DFT results

Formula  Case  Method  Remark  X-ray absorption cross-section σ at O K-edge peak 1 of 2 [Mb]  σ_abs at O K-edge peak 2 of 2 [Mb]
InGaZnO₄ (amorphous)  O atom (neighbours In at 2.05 Å (which has 5 O), In at 2.06 Å (5 O), In at 2.19 Å (6 O)), quenched sample no. 4, free of defects, convolved with a 1 eV broadening function, energies calibrated on the observed peak of ZnO  r2SCAN with half a core hole  not checked against measurements; a learned potential made the glass  0.99  0.92